Simulation summary

Fm-3m Al(100) on Pm-3m NbO(100) by r²SCAN+rVV10 → work of interfacial separation 2.95 J/m², minimum interfacial distance 2.71 Å, Φ(Al) − Φ(NbO) 0.992 eV
cubic Na2Se(111) on hexagonal MoSe2(0001) by r²SCAN+rVV10 with HSE06 band edges → band offset VBM(Na2Se) − VBM(MoSe2) 0.0538 eV, band offset CBM(Na2Se) − CBM(MoSe2) 1.60 eV
1L MoSi2N4 contacted by MoSi2(110) by r²SCAN+rVV10 → unrelaxed W_sep 0.398 J/m², interfacial separation d_int 3.47 Å, contact work function 4.16 eV, change in E_vac after adding the 2D layer -0.458 eV
bilayer with WSSe on top of HfSeS by r²SCAN+rVV10 → E_b 15.7 meV Å⁻², interface spacing 3.50 Å, interfacial dipole shift -0.0519 eV
Ga2AsP(001) contacted by Sb by r²SCAN with HSE06 band edges (remark: this method failed a lab check: a barrier's change between two contacts on one III–V crystal; this method failed a lab check: a barrier's change between two nitrides or other such compounds on Si or Ge) → Schottky barrier to the conduction band 1.21 eV, Schottky barrier to the valence band 0.593 eV
cubic SrO(100)/tetragonal CuGaS2(101) junction, fit 2 by r²SCAN+rVV10 → work of interfacial separation 0.580 J/m², minimum interfacial distance 1.89 Å, interface dipole (ID) -1.69 eV
Sr3Ta–HfO2 interface by r²SCAN with HSE06 band edges (remark: a learned potential made the glass; doubtful) → Schottky barrier to the valence band 4.57 eV
CaLa5Se8 (space group I-4) by r2SCAN → mean atomic volume 26.8 A^3/atom
tetragonal TaO2(100)/TiSi2(010) [Fddd] junction by r²SCAN+rVV10 → work of interfacial separation 1.73 J/m², minimum interfacial distance 1.74 Å, Φ(TaO2) − Φ(TiSi2) 0.821 eV
bilayer with MoTeSe on top of MoxW1−xTe2 (x = 0.75) by HSE06 with r²SCAN's spin-orbit shift → computed energy gap of Mo0.75W0.25Te2 1.33 eV, computed energy gap of MoTeSe 1.59 eV
α-Zn2SiO4(12-3-1) on rhombohedral SnSb2Te4(0001), fit 2 by r²SCAN+rVV10 with HSE06 band edges → band offset VBM(Zn2SiO4) − VBM(SnSb2Te4) -2.60 eV, band offset CBM(Zn2SiO4) − CBM(SnSb2Te4) 2.03 eV
cubic ScN(100)/cubic Si(110) junction, fit 2 by r²SCAN+rVV10 → work of interfacial separation 1.59 J/m², minimum interfacial distance 1.79 Å, interface dipole (ID) -1.44 eV
Ag on In2AsP(001) by r2SCAN → interfacial energy per unit area (γ_int) 0.710 J/m²
bilayer with ZrSeS on top of PtS2 by HSE06 with r²SCAN's spin-orbit shift → computed energy gap of PtS2 2.62 eV, computed energy gap of ZrSeS 1.38 eV
Pbam Y4C5(010) on P63/mmc Ru(0001), fit 2 by r²SCAN+rVV10 → work of interfacial separation 3.96 J/m², minimum interfacial distance 1.88 Å, Φ(Y4C5) − Φ(Ru) -2.23 eV
rhombohedral YOF(0001)/cubic HgF2(111) junction by r²SCAN+rVV10 → work of interfacial separation 1.29 J/m², minimum interfacial distance 2.34 Å, interface dipole (ID) 0.0738 eV
A15 W(100) on top of trirutile-type Bi2MgO6(100) by r²SCAN+rVV10 with HSE06 band edges (remark: this method failed a lab check: a barrier's change between two metals on one substrate) → Schottky barrier to the conduction band -1.32 eV, Schottky barrier to the valence band 2.38 eV
orthorhombic KAuO2(011) on TiO2(110) [P42/mnm] by r²SCAN+rVV10 with HSE06 band edges → band offset VBM(KAuO2) − VBM(TiO2) 0.125 eV, band offset CBM(KAuO2) − CBM(TiO2) -0.350 eV
O4Ti3 (space group I4/mmm) by r2SCAN (remark: the crystal is unstable) → energy released on reaction with solid Cu 0.07 eV per Cu atom
rhombohedral MgCN2(01-12)/orthorhombic Ca2SiO4(100) junction by r²SCAN+rVV10 → work of interfacial separation 1.06 J/m², minimum interfacial distance 2.15 Å, interface dipole (ID) 2.21 eV
cubic LaSe(100)/SiO2(001) [I-42d] junction by r²SCAN+rVV10 → minimum interfacial distance 2.16 Å
interface between Pd(001) and BaF2(111) (fluorite type) by r²SCAN+rVV10 (remark: this method failed a lab check: a work of adhesion's change between two substrates) → work of separation (WoS) 0.630 J/m², W_adh (upper limit 2 × metal surface energy) 0.633 J/m², contact angle (CA) 134 °
L12 Ni3Si(100)/monoclinic Ag2SiS3(001) junction by r²SCAN+rVV10 → minimum interfacial distance 2.12 Å, interface dipole (ID) 0.323 eV
Fe13Ge3 (space group Pm-3m), (211) surface by r2SCAN → surface energy σ 2.08 J/m²